Simulation summary

Q: What does HISS give for a (010) slab of YbBr2 [Pbca] (film thickness 13.5 Å)?
A: The EA is 3.1 eV.

Task: estimate the r2SCAN+rVV10 result for a (110) slab of MgCa2PAs [Cmc21] (film thickness 12.2 Å).
Answer: EA 2.1 eV

Task: estimate the DFT (PBEsol) result for a two-dimensional crystal of Bi2SbGaTe6 [Pm] (2-layer slab).
Answer: EA 4.9 eV

Q: What does DFT (PBEsol) give for a (11-20) slab of BaLiP [P63/mmc] (film thickness 11.2 Å)?
A: The EA is 2.3 eV.

Q: What does r2SCAN meta-GGA give for a (11-20) slab of HgCd2SSe2 [P3m1] (film thickness 6.4 Å)?
A: The EA is 4.2 eV.

Task: estimate the r2SCAN meta-GGA result for a (010) slab of IrCs4O4 [C2/m] (film thickness 6.7 Å).
Answer: EA 0.5 eV

Q: What does DFT-LDA give for a (11-20) slab of HfTeH2 [R3m] (film thickness 10.6 Å)?
A: The EA is 4.0 eV.

Q: What does r2SCAN meta-GGA give for a (11-20) slab of Al3InPAs3 [R3m] (film thickness 8.1 Å)?
A: The EA is 4.0 eV.

Q: What does HSE06 hybrid DFT give for a (10-10) slab of Zn2CdS3 [P31m] (film thickness 5.8 Å)?
A: The EA is 3.3 eV.

Q: What does r2SCAN+D3(BJ)-ATM give for a (11-20) slab of Pd2TeSe6 [P-31m] (film thickness 13.4 Å)?
A: The EA is 5.0 eV.

Task: estimate the HSE06 hybrid DFT result for a (11-20) slab of BaKSb [P63/mmc] (film thickness 8.9 Å).
Answer: EA 2.4 eV

Q: What does DFT-LDA give for a (010) slab of ZrGeO4 [P21/c] (film thickness 9.3 Å)?
A: The EA is 5.2 eV.

Task: estimate the DFT (PBEsol) result for a (010) slab of BiCuSrSe3 [P21/m] (film thickness 6.1 Å).
Answer: EA 3.7 eV

Task: estimate the HSE06 hybrid DFT result for a (001) slab of PbCaBa [Pnma] (film thickness 9.6 Å).
Answer: EA 2.1 eV

Task: estimate the HISS+SOC result for a two-dimensional crystal of TlCaBr3 [P21/m] (layer number N = 1).
Answer: EA 2.6 eV

Q: What does r2SCAN meta-GGA give for the (010) surface of Mg5SSe4 [Immm] (8.1 Å film)?
A: The EA is 3.0 eV.